Calculated properties

r2SCAN meta-GGA gives Cu2 La4 O5 Se2 in P-4m2 a density ρ of 6.41 g/cm3 and a cohesion energy of 6.03 eV/atom.

r2SCAN meta-GGA predicts that K2 O4 Pt1 in I4/mmm has a density ρ of 4.16 g/cm3 and a cohesion energy of 3.56 eV/atom.